Computed values

Crystal & Space group & System & Method & Remark & Result \\
\hline
antiperovskite InLa$_3$N & Pm-3m, No. 221 & neutral $\mathrm{Va_{N}}$ center, 40-atom supercell, referenced to the pure elements & DFT (r2SCAN) & - & defect formation energy 4.24 eV \\
lonsdaleite germanium & - & -2% biaxial strain in the (0001) plane & PBE0 & - & calculated maximum bandgap in the neighbourhood of the Fermi energy 1.035 eV; calculated E$_{gap}$ (HOMO-LUMO) 1.035 eV \\
orthorhombic ZnHgCdTe$_3$ & Imm2, No. 44 & - & GLLB-SC & - & electron effective mass m* 0.04 m_e \\
(10-10)-oriented rhombohedral ZrHfC$_2$ surface & R-3m, No. 166 & 5.7 Å thick & DFT (PBE) & - & vacuum work function 3.95 eV \\
barium calcium zirconium oxide BaCaZr2O6 & Fm-3m, cubic & - & DFT (PBE) & - & electron effective mass m* 0.52 m_e \\
KNa4Cl5 & Immm & neutral Na vacancy (site 1 of 2), 30-atom cell & DFT (PBEsol) & - & average outward displacement of the defect's nearest neighbors 0.218 angstrom; maximum host-atom displacement Δr$_{max}$ 0.290 angstrom \\
hexagonal SnMo$_2$NbS$_8$ & P-6m2, No. 187 & neutral $\mathrm{Va_{Mo}}$ center, 36-atom supercell, referenced to the pure elements & PBE+D3(BJ) & - & defect formation energy 6.22 eV \\
(001)-oriented B20 cobalt monosilicide surface & P2$_1$3, No. 198 & 8.8 Å thick & DFT (r2SCAN) & doubtful: it includes the strain energy of another functional's geometry & surface formation energy 2.10 J m⁻² \\